First-principles data

| formula | space group | method | wavenumber of the most intense infrared band [cm^-1] | absolute infrared intensity of the most intense band [km/mol] | infrared intensity sum [km/mol] | frequency of the highest polar LO mode [cm^-1] |
|---|---|---|---|---|---|---|
| monoclinic RbBe₂P₃O₁₀ | C2/c | r2SCAN meta-GGA | 678 | 1508 | 10891 | 1307 |
| NASICON-type CsZr₂(PO₄)₃ | - | r2SCAN meta-GGA | 991 | 9602 | 21723 | 1205 |
| monoclinic Ba₂ErCl₇ | P2₁/c | r2SCAN+rVV10 and r2SCAN | 143 | 215 | 1586 | 266 |
| Cs₂AgSbCl₆ double perovskite | Fm3̄m | r2SCAN+rVV10 and r2SCAN | 196 | 2140 | 2473 | 263 |
| monoclinic MnSnS₄ | P2/m | r2SCAN+rVV10 and PBEsol+U | 248 | 1238 | 2679 | 361 |
| orthorhombic YNbRh₂Sb₂ | Pmn2₁ | r2SCAN meta-GGA | 210 | 350 | 1880 | 264 |
| tetragonal MgV₄O₉ | P4/n | r2SCAN+U and HSE06 | 548 | 4561 | 10199 | 1078 |
| orthorhombic Sn(AsO₄)F | Pnma | r2SCAN meta-GGA | 877 | 1115 | 3966 | 984 |
| hexagonal Y₂O₂S | - | r2SCAN meta-GGA | 374 | 1997 | 3918 | 570 |
| triclinic FeP₄O₁₁ | P1̄ | r2SCAN+U and HSE06 | 1061 | 1432 | 12151 | 1375 |
| orthorhombic Ba₄Mn₂O₇ | Cmce | r2SCAN+U and HSE06 | 433 | 2085 | 9919 | 631 |
| tetragonal Ag₂InBSe₄ | I4̄ | r2SCAN meta-GGA | 530 | 885 | 1787 | 543 |
| trigonal CsSb(PO₄)₂ | P3̄ | r2SCAN meta-GGA | 963 | 4319 | 8307 | 1281 |
| tetragonal AgCu₂PS₄ | I4̄2m | r2SCAN meta-GGA | 473 | 1068 | 2026 | 506 |
| triclinic In₂CrF₆ | P1̄ | r2SCAN+U and HSE06 | 512 | 696 | 2568 | 599 |
| rhombohedral Y₃BiRu₄O₁₄ | R3̄m | PBEsol+U | 570 | 7416 | 24813 | 679 |
| monoclinic La₄N₂Se₂S | C2/m | r2SCAN meta-GGA | 498 | 3036 | 9365 | 599 |
| monoclinic CrBr₂ | C2/m | r2SCAN+U+rVV10 and HSE06 | 240 | 146 | 268 | 292 |
| monoclinic CuAl₂CrTi₂S₈ | Cm | r2SCAN+U and HSE06 | 292 | 846 | 6581 | 456 |
| monoclinic Mg₃Nb₂O₈ | C2/m | r2SCAN meta-GGA | 642 | 1913 | 9859 | 881 |
| orthorhombic MgInCrS₄ | Imma | r2SCAN and PBEsol+U | 245 | 514 | 2667 | 398 |
| InTa7O19 | P-6c2 | r2SCAN meta-GGA | 118 | 5523 | 45395 | 996 |
| hexagonal SrBi₄Si₃O₁₃ | P6₃ | r2SCAN meta-GGA | 921 | 6191 | 19820 | 1006 |
| orthorhombic BiMnS₂Cl | Pnma | r2SCAN and PBEsol+U | 125 | 795 | 2265 | 319 |